Within r²SCAN, the (001) Bi1 S6 Sc3 surface (P2_1/m) (Sc termination above S, from the bulk band edges) is found to have an IP of 5.6 eV. Within r2SCAN+U, the (001) O4 Ta1 V1 surface (P2_1/c) (2 O termination above TaV, from the bulk band edges) is found to have an IP of 5.5 eV.